When Cl on Se's site in zinc-blende ZnSe in F-43m (charge +1, atom: Se with 4 Zn at 2.41 to 2.48 Å, 4.0 Å from the defect) is calculated with r²SCAN ΔSCF (remark: such values missed their lab check, which had only other elements), the core-level Se 3d binding-energy shift (relative to the perfect crystal) is 0.40 eV, the initial-state part of the Se 3d shift (relative to the perfect crystal) is 0.39 eV and the final-state (screening) part of the Se 3d shift (relative to the perfect crystal) is 0.01 eV.